Calculated properties

a-InGaZnO$_4$ terminated by OH at an areal density of 6.9 nm⁻², band of the Ga-O stretch of OH bonded to Ga (one mode per cell) at the reacting site after the step O-SiH2(NEt2)* + H2O → O-SiH2(OH)* + HNEt2 (earlier: SiH2(NEt2)2 binds at O-H and loses NEt2 as HNEt2), A$_{cell}$ = 1.2 nm² / rev-vdW-DF2 (remark: such values missed their lab check in r2SCAN+rVV10; one small patch, and a learned potential made the glass; the product may have lower forms) / band position (harmonic approximation): 581 cm-1
bare Ru(0001), band of the C-O stretch of CO bonded to Ru (one mode per cell) at the reacting site after the step CoCp(CO)2 → Co(C5H5)(CO)* + CO*, 1.0 nm² cell / DFT-PBEsol (remark: such values missed their lab check in r2SCAN+rVV10; the product may have lower forms) / band position (harmonic approximation): 1962 cm-1
Si(111), with one OH on each top Si atom, band of the symmetric C-H stretch of CH3 bonded to Si (3 modes per cell) at the reacting site after the step O-H* + SiMe3(NMe2) → O-SiMe3* + HNMe2, 1.2 nm² cell / rev-vdW-DF2 (remark: an idealized termination; the product may have lower forms) / intensity-weighted harmonic frequency ΣI_iω_i/ΣI_i: 2927 cm-1
β-Si3N4(0001) with 6.0 NH2 and 6.0 NH per nm², band of the rock of NH2 bonded to Si (2 modes per cell) at the reacting site after the step N-H* + Si(nPr)(OMe)3 → N-Si(nPr)(OMe)2* + MeOH, 1.5 nm² cell / r2SCAN+rVV10 (remark: such values missed their lab check in r2SCAN+rVV10; the product may have lower forms) / intensity-weighted harmonic frequency ΣI_iω_i/ΣI_i: 913 cm-1 / harmonic freq. (deuterated, H → D): 723 cm-1
(101)-oriented alpha-cristobalite SiO$_2$ with 4.9 Q3 Si-OH surface sites per nm², band of the bend of CH bonded to two C and Hf (the 2nd highest in wavenumber of 6 such; 2 modes per cell) at the reacting site after the step O-H* + HfCp2Me2 → O-Hf(C5H5)2Me* + CH4, A$_{cell}$ = 1.6 nm² / rev-vdW-DF2 (remark: such values missed their lab check in r2SCAN+rVV10; the product may have lower forms) / intensity-weighted harmonic frequency ΣI_iω_i/ΣI_i: 1242 cm-1
4H-SiC (space group P63mc), S on C's site next to interstitial F, 4H polytype, charge +1, Cs symmetry, local vibrational mode: the only one found about its light atoms, mostly of atoms other than the defect's F, in a phonon gap / PBEsol at r2SCAN's lattice (remark: its lab check passed, but had no case like this; further local modes may be missing) / harmonic wavenumber ν̃: 704 cm-1
α-GaN, $\mathrm{P_{N}}$–$\mathrm{Fe_{Ga}}$ complex, charge 0, C3v symmetry, local vibrational mode: the 2nd highest of 2, mainly a stretch of Fe-P, in a phonon gap / DFT-r2SCAN (remark: its lab check passed, but had no case like this) / harmonic wavenumber ν̃: 445 cm-1
W(110) (clean), band of the C-C stretch of CH bonded to two C and W (mixed with the bend of CH bonded to two C and two W; bend of CH bonded to two C and W; the highest in wavenumber of 3 such; one mode per cell) at the reacting site after the step aniline → NHPh* + H* (aniline dissociates at a bond to H), A$_{cell}$ = 1.1 nm² / DFT-PBEsol (remark: such values missed their lab check in r2SCAN+rVV10; the product may have lower forms) / band position (harmonic approximation): 1356 cm-1
Ir(111) (clean), band of the skeletal bend at Si bonded to three F and Ir (the lower in wavenumber of 2 such; 2 modes per cell) at the reacting site before the step F* + SiF3* → SiF4 (earlier: SiF4 dissociates at its bond to F), A$_{cell}$ = 1.0 nm² / DFT-PBEsol (remark: such values missed their lab check in r2SCAN+rVV10) / intensity-weighted harmonic frequency ΣI_iω_i/ΣI_i: 299 cm-1
aminated monoclinic HfO$_2$(001) with surface densities of 3.8 bridging NH$_2$/nm² and 3.8 bridging OH/nm², band of the scissor of NH2 bonded to two Hf (2 modes per cell) at the reacting site after the step N-H* + HfCl4 → N-HfCl3* + HCl, A$_{cell}$ = 1.1 nm² / DFT-PBEsol (remark: such values missed their lab check in r2SCAN+rVV10; the product may have lower forms) / intensity-weighted harmonic frequency ΣI_iω_i/ΣI_i: 1498 cm-1
Ta(110) (clean), band of the bend of CH bonded to two C and two Ta (mixed with the C-C stretch of CH bonded to two C and two Ta; the 7th highest in wavenumber of 9 such; one mode per cell) at the reacting site after the step RuCp2 → Ru(C5H5)* + C5H5*, A$_{cell}$ = 1.2 nm² / rev-vdW-DF2 (remark: such values missed their lab check in r2SCAN+rVV10; the product may have lower forms) / band position (harmonic approximation): 801 cm-1
ZnTe (space group F-43m), N on Te's site next to a vacancy of Te, charge +1, Cs symmetry, local vibrational mode: the highest of 6 found about its light atoms, mainly a stretch of Zn-N / DFT-r2SCAN (remark: the structure may be metastable in r2SCAN; further local modes may be missing) / harmonic wavenumber ν̃: 573 cm-1 / vibrational wavenumber in the harmonic approximation using a cell with 64 sites and a single k point: 574 cm-1 / harmonic wavenumber after ¹⁴N → ¹⁵N isotopic substitution at the defect N atom: 555 cm-1
hexagonal GeO$_2$, $\mathrm{H_{i}}$–$\mathrm{V_{O}}$ complex, charge +1, C1 symmetry, local vibrational mode: the highest of 4, mainly a stretch of O-H / HSE06 at r2SCAN's lattice (remark: rough, as the stretch pulls hard on its neighbours) / harmonic wavenumber ν̃: 3299 cm-1
OH/H-terminated Ge(100)-(2×1) (one of each per dimer, all OH on the same side of the dimer row), band of the C-C stretch of CH3 bonded to C (mixed with the N-C stretch of CH3 bonded to N; N-C stretch of CH2 bonded to C and N; the 2nd highest in wavenumber of 3 such; one mode per cell) at the reacting site after the step O-H* + Hf(NEtMe)4 → O-Hf(NEtMe)3* + HNEtMe, A$_{cell}$ = 1.3 nm² / r2SCAN+rVV10 (remark: the product may have lower forms) / band position (harmonic approximation): 1002 cm-1
(10$\bar{1}$0) surface of AlN with one OH group bonded to each outermost aluminum and one hydrogen atom to each outermost nitrogen, band of the Al-O stretch of OH bonded to Al (mixed with the motion of the slab's own bonds; 2 modes per cell) at the reacting site after the step O-H* + SiMe3(NMe2) → O-SiMe3* + HNMe2, A$_{cell}$ = 0.9 nm² / rev-vdW-DF2 (remark: the product may have lower forms) / intensity-weighted harmonic frequency ΣI_iω_i/ΣI_i: 756 cm-1
Mo(110) (clean), band of the symmetric Mo-C stretch of CH2 bonded to three Mo (mixed with the rock of CH2 bonded to three Mo; 2 modes per cell) at the reacting site after the step Me* → CH2* + H* (earlier: Me is adsorbed alone), A$_{cell}$ = 1.1 nm² / rev-vdW-DF2 (remark: such values missed their lab check in r2SCAN+rVV10; the product may have lower forms) / intensity-weighted harmonic frequency ΣI_iω_i/ΣI_i: 510 cm-1
bare bixbyite In2O3(111), band of the In-O stretch of O bonded to Hf and three In (mixed with the In-O stretch of O bonded to Hf and two In; symmetric Hf-Cl stretch of Cl bonded to Hf; one mode per cell) at the reacting site after the step HfCl4 → HfCl3* + Cl*, 1.8 nm² cell / rev-vdW-DF2 (remark: such values missed their lab check in r2SCAN+rVV10; the product may have lower forms; less sure, as it couples to atoms that were held) / band position (harmonic approximation): 362 cm-1
wurtzite ZnO (space group P6$_3$mc), $\mathrm{Al_{Zn}}$–$\mathrm{Ag_{Zn}}$ complex, charge 0, C1 symmetry, local vibrational mode: the 7th highest of 8, in a phonon gap / DFT-r2SCAN (remark: its lab check passed, but had no case like this) / harmonic wavenumber ν̃: 309 cm-1
monoclinic ZrO$_2$, $\mathrm{N_{O}}$–$\mathrm{N_{O}}$ complex, charge +1, at a 3-fold site of O, C1 symmetry, local vibrational mode: the only one, mainly a stretch of N-N / DFT-r2SCAN (remark: its lab check passed, but had no case like this) / harmonic wavenumber ν̃: 1140 cm-1 / ω$_{harm}$ (¹⁴N → ¹⁵N at both defect N sites): 1101 cm-1
2H-WSe2 (space group P63/mmc), N on Se's site next to N on Se's site, 2H polytype, at the measured lattice, charge 0, Cs symmetry, local vibrational mode: the 2nd highest of 8, shared by the defect's N and N / DFT-r2SCAN / harmonic wavenumber ν̃: 599 cm-1 / ω$_{harm}$ (¹⁴N → ¹⁵N at both defect N sites): 580 cm-1
bixbyite Y$_2$O$_3$, $\mathrm{V_{O}}$–$\mathrm{Al_{Y}}$ complex, charge +2, C1 symmetry, local vibrational mode: the highest of 3 / PBEsol at r2SCAN's lattice (remark: its lab check passed, but had no case like this; the structure may be metastable in r2SCAN) / harmonic wavenumber ν̃: 635 cm-1
CuAu-I ordered InGaAs2 (space group P-4m2), Si on In's site, In and Ga in alternate (001) planes (the real alloy is mostly random), charge +1, D2d symmetry, local vibrational mode: the highest of 2 / DFT-r2SCAN / harmonic wavenumber ν̃: 357 cm-1 / vibrational wavenumber in the harmonic approximation using a cell with 64 sites and a single k point: 361 cm-1 / ω$_{harm}$ (defect ²⁸Si → ³⁰Si): 347 cm-1
bare Al(111), band of the bend of CH bonded to two C and Ru (mixed with the C-C stretch of CH bonded to two C and Ru; the highest in wavenumber of 6 such; 2 modes per cell) at the reacting site after the step RuCp2 → Ru(C5H5)* + C5H5*, 1.1 nm² cell / DFT-PBEsol (remark: such values missed their lab check in r2SCAN+rVV10; the product may have lower forms) / intensity-weighted harmonic frequency ΣI_iω_i/ΣI_i: 1393 cm-1
zinc-blende InP (space group F$\bar{4}$3m), $\mathrm{O_{P}}$–$\mathrm{N_{P}}$ complex, charge -1, C1 but nearly Cs symmetry, local vibrational mode: the highest of 5, mainly a stretch of In-N / DFT-r2SCAN / harmonic wavenumber ν̃: 482 cm-1 / vibrational wavenumber in the harmonic approximation using a cell with 64 sites and a single k point: 482 cm-1 / harmonic wavenumber after ¹⁴N → ¹⁵N isotopic substitution at the defect N atom: 467 cm-1